Task: estimate the HSE06 result for a dangling bond on a Si atom bound to one other Si and two O atoms in the vicinity of the SiO2 interface on (110) Si0.75Ge0.25 pseudomorphic to Si (1.4 Å into the amorphous SiO2 from interface 1, total charge +1, reaction: Si-H + H on an anion → bare Si + H2) (remark: one path at one site in one model; this method missed its lab check).
Answer: initial-state energy relative to an isolated neutral dangling bond, gas-phase H2 and a hole at the valence-band maximum of Si0.75Ge0.25 -0.50 eV, transition-state energy relative to an isolated neutral dangling bond, gas-phase H2 and a hole at the valence-band maximum of Si0.75Ge0.25 -0.06 eV and E_final − [E(isolated DB⁰) + E(H2, gas) + E(h⁺ at Si0.75Ge0.25 VBM)] -0.39 eV